DFT results

| formula | space group | functional | result | experiment |
|---|---|---|---|---|
| NaPt3Cu22 | P4/nmm | r2SCAN | density 9.84 g/cm³; energy above competing phases 39 meV/atom; cohesive energy 4.04 eV/atom; states at Fermi level 0.29 per eV per atom | - |
| NbSb₃O₈ | P1̄, No. 2 | r2SCAN | density 5.99 g/cm³; cohesive energy 4.93 eV/atom | - |
| Zr₃TeO₈ | P1, No. 1 | r2SCAN | density 5.95 g/cm³; energy above competing phases 51 meV/atom; cohesive energy 6.53 eV/atom | - |
| HgAg₂SiO₄ | Fmm2, No. 42 | r2SCAN | density 7.34 g/cm³; energy above competing phases 81 meV/atom; cohesive energy 4.00 eV/atom | - |
| Pb7Al16CrSe16S16 | P2 | HSEsol | density 4.62 g/cm³; energy above competing phases 32 meV/atom | - |
| TiCs₄O₄ | P4₂/nmc, No. 137 | r2SCAN | density 4.91 g/cm³; energy above competing phases 47 meV/atom; cohesive energy 4.25 eV/atom | - |
| MoW₈Lu₁₅O₄₈ | P1, No. 1 | r2SCAN | density 9.62 g/cm³; energy above competing phases 14 meV/atom; cohesive energy 6.96 eV/atom; states at Fermi level 0.00 per eV per atom | - |
| Pd₃Ni₃Hf₂ | P3m1, No. 156 | r2SCAN | density 12.38 g/cm³; energy above competing phases 48 meV/atom; cohesive energy 5.52 eV/atom; states at Fermi level 0.15 per eV per atom | - |
| Zn₁₅SnC₁₆N₃₂ | C2, No. 5 | r²SCANh | density 3.43 g/cm³; energy above competing phases 24 meV/atom | - |
| rocksalt CdS | - | r²SCAN+rVV10 | density 6.00 g/cm³; energy above competing phases 38 meV/atom; cohesive energy 2.95 eV/atom | CdS (P63mc): density 4.82 g/cm³ (300 K), cohesive energy 128 kcal/mol |
| AuCs₂Si | I4̄2m, No. 121 | r2SCAN | density 4.28 g/cm³; energy above competing phases 59 meV/atom; cohesive energy 2.57 eV/atom | - |
| Ru₂ScY | Fm3̄m, No. 225 | r2SCAN | density 7.82 g/cm³; energy above competing phases 44 meV/atom; cohesive energy 5.58 eV/atom; states at Fermi level 0.64 per eV per atom | - |
| NaSb2Te2 | R-3m | r²SCAN+rVV10 | density 5.64 g/cm³; energy above competing phases 44 meV/atom; cohesive energy 2.73 eV/atom | - |
| Al₂ThGe₂ | P3̄m1, No. 164 | r2SCAN | density 6.58 g/cm³; energy above competing phases 12 meV/atom; cohesive energy 4.57 eV/atom; states at Fermi level 0.44 per eV per atom | - |
| GeSeS | P2₁/c, No. 14 | r²SCAN+D4 | density 3.83 g/cm³ | GeSeS (α): density 4 g/cm³ |
| GaSc₃O₆ | R3̄, No. 148 | r2SCAN | density 4.39 g/cm³; energy above competing phases 11 meV/atom; cohesive energy 6.58 eV/atom | - |
| Mo₄BiBa₅O₈F₂₁ | P1, No. 1 | r2SCAN | density 5.07 g/cm³; cohesive energy 5.10 eV/atom | - |
| V₈TlSe₁₄S₂ | Pmm2, No. 25 | r2SCAN | density 4.61 g/cm³; energy above competing phases 31 meV/atom; cohesive energy 4.08 eV/atom | - |
| TaInS₂ | P6̄m2, No. 187 | r²SCAN+rVV10 | density 7.28 g/cm³; energy above competing phases -39 meV/atom; cohesive energy 5.27 eV/atom; states at Fermi level 0.33 per eV per atom | - |
| AlRu₄Si₃ | P4/mmm, No. 123 | r2SCAN | density 8.59 g/cm³; energy above competing phases 7 meV/atom; cohesive energy 6.07 eV/atom; states at Fermi level 0.16 per eV per atom | - |
| ZrSiSb | P4/nmm, No. 129 | r2SCAN | density 6.54 g/cm³; energy above competing phases 24 meV/atom; cohesive energy 4.92 eV/atom; states at Fermi level 0.33 per eV per atom | - |
| VCs₂Se₃ | C2/m, No. 12 | r²SCAN+rVV10 | density 4.20 g/cm³; energy above competing phases 14 meV/atom; cohesive energy 3.72 eV/atom | - |
| GaZnIO₆ | P312, No. 149 | r²SCAN+rVV10 | density 6.55 g/cm³; energy above competing phases 101 meV/atom; cohesive energy 3.64 eV/atom | - |
| YGeAsTe | R3m, No. 160 | r²SCAN+D4 | density 5.68 g/cm³; energy above competing phases 181 meV/atom | - |